{"compound": "InSi", "space_group": "Cccm", "method": "PBEsol", "magnetic moment [μ_B/atom]": 0.00}
{"compound": "Ti4Ta7Mn", "space_group": "P4/mmm", "method": "r2SCAN", "magnetic moment [μ_B/atom]": 0.00}
{"compound": "SrPdSc2O6", "space_group": "P21/c", "method": "r2SCAN", "magnetic moment [μ_B/atom]": 0.00}
{"compound": "ScCr2As3", "space_group": "R3m", "method": "r²SCAN+rVV10", "magnetic moment [μ_B/atom]": 0.00}
{"compound": "Ag2CdGeO4", "space_group": "P4/nbm", "method": "r2SCAN", "magnetic moment [μ_B/atom]": 0.00}
{"compound": "CrFe3As3", "space_group": "C2/m", "method": "r²SCAN+rVV10", "magnetic moment [μ_B/atom]": 1.60}
{"compound": "FeIr2Be", "space_group": "Fm-3m", "method": "r2SCAN", "magnetic moment [μ_B/atom]": 1.03}
{"compound": "La2Cu(SeO3)4", "space_group": "P21/c", "method": "r²SCAN+U", "magnetic moment [μ_B/atom]": 0.00}
{"compound": "NbV3S8", "space_group": "Cm", "method": "r2SCAN", "magnetic moment [μ_B/atom]": 0.33}
{"compound": "CuGa3O6", "space_group": "Pc", "method": "r2SCAN", "magnetic moment [μ_B/atom]": 0.00}
{"compound": "LiV4O4F", "space_group": "I4/m", "method": "r²SCAN+U", "magnetic moment [μ_B/atom]": 0.00}
{"compound": "Sr2LuMn2FeO9", "space_group": "P-3c1", "method": "r²SCAN+U", "magnetic moment [μ_B/atom]": 0.73}
{"compound": "Rb2AgO(NO3)", "space_group": "P21", "method": "r2SCAN", "magnetic moment [μ_B/atom]": 0.00}
{"compound": "Ag5Co3F14", "space_group": "R-3m", "method": "r2SCAN", "remark": "the magnetic order is undecided", "magnetic moment [μ_B/atom]": 0.18}
{"compound": "CdAl3Sb5", "space_group": "P21", "method": "r²SCAN+rVV10", "magnetic moment [μ_B/atom]": 0.00}
{"compound": "UCo", "space_group": "Fd-3m", "method": "r2SCAN", "magnetic moment [μ_B/atom]": 0.50}
{"compound": "LiCo2Rh", "space_group": "P3m1", "method": "r2SCAN", "remark": "the magnetic order is undecided", "magnetic moment [μ_B/atom]": 0.95}
{"compound": "Ni3TiTe5", "space_group": "P-1", "method": "r²SCAN+rVV10", "magnetic moment [μ_B/atom]": 0.00}
{"compound": "YAu3S3", "space_group": "R-3", "method": "r²SCAN+rVV10", "magnetic moment [μ_B/atom]": 0.00}
{"compound": "Co20Ni3B6", "space_group": "Fm-3m", "method": "r2SCAN", "magnetic moment [μ_B/atom]": 1.10}
{"compound": "Cs2Ca9S9BrCl", "space_group": "P4/mmm", "method": "r2SCAN", "magnetic moment [μ_B/atom]": 0.00}
{"compound": "U3Si", "space_group": "I4/mmm", "method": "r2SCAN", "remark": "the magnetic order is undecided", "magnetic moment [μ_B/atom]": 0.41}
{"compound": "CuMn2O3", "space_group": "C2/m", "method": "r²SCAN+U", "magnetic moment [μ_B/atom]": 0.00}
{"compound": "CuMgAlTe3", "space_group": "P2221", "method": "r²SCAN+rVV10", "magnetic moment [μ_B/atom]": 0.00}
{"compound": "Mg2AsN3", "space_group": "Cmc21", "method": "r2SCAN", "magnetic moment [μ_B/atom]": 0.00}
{"compound": "Zr2PON", "space_group": "P63mc", "method": "r²SCAN+rVV10", "magnetic moment [μ_B/atom]": 0.00}
{"compound": "CoZnPF", "space_group": "Cmc21", "method": "r²SCAN+rVV10", "remark": "the magnetic order is undecided", "magnetic moment [μ_B/atom]": 0.05}
{"compound": "FeAl2Rh3O9", "space_group": "P63/mmc", "method": "r²SCAN+U", "remark": "the magnetic order is undecided", "magnetic moment [μ_B/atom]": 0.00}
{"compound": "Ca2RuH6", "space_group": "Fm-3m", "method": "r²SCANh", "magnetic moment [μ_B/atom]": 0.00}
{"compound": "CaAs2Se4", "space_group": "P21/c", "method": "r2SCAN", "magnetic moment [μ_B/atom]": 0.00}
{"compound": "Ge2Sb2S5", "space_group": "P-3m1", "method": "optB86b-vdW", "magnetic moment [μ_B/atom]": 0.00}
{"compound": "NbWCo2", "space_group": "P-3", "method": "r2SCAN", "magnetic moment [μ_B/atom]": 0.76}